Computed values

formula, space group, case, method, slab thickness between the outermost non-H nuclei [angstrom], smallest separation between two non-hydrogen atoms [angstrom]
zinc-blende Si0.5Ge0.5, F-43m, "(110) face, 9.8 Å thick hydrogen-passivated film", PBEsol, 7.775, 2.382
diamond-cubic Ge, Fd-3m, "(111) face, 16.6 Å thick hydrogen-passivated film", PBE, 14.01, 2.482
alpha-Sn, -, "(110) face, 11.8 Å thick hydrogen-passivated film", LDA, 9.036, 2.779